## Mo at the fcc Rh Σ5 (210)[001] symmetric tilt GB, solute at the Rh site with the most free volume, 1 atom per 0.81 nm²
r²SCAN results
remark: this method missed its lab check
segregation energy from a substitutional site in bulk Rh (negative if bound): 0.42 eV